First-principles data

Crystal	System	Method	Remark	Distance from the Mn solute to the nearest Al atom [Å]	Distance from the Mn solute to the nearest N atom [Å]	QTAIM charge of the Mn solute [e]	Hirshfeld magnetic moment on the Mn solute atom [Bohr magnetons]	Voronoi cell volume of the Mn solute [Å^3]
Mn substituting for Sc at the coincidence interface of Al3Sc(111) with N-terminated TiN(111)	energetically preferred site, 0.87 nm² of interface per solute atom, 1:4 surface cells matched at 0°, mismatch strain of -3.4% and -3.4% taken up by TiN	DFT (r2SCAN)	an idealized interface, with no sites tried inside the TiN	2.82	3.81	-0.16	3.53	16.4